Computed values

| Formula | Symmetry | Theory | D(E) averaged from about 0.2 eV below to about 0.2 eV above EF [states/eV per atom] | Spin polarization near the Fermi level [%] | Maximum atom-resolved spin moment [μ_B] |
|---|---|---|---|---|---|
| MnCu2Ba2O2Se2 | I4/mmm, no. 139 | PBEsol | 0.309 | -78.53 | 3.556 |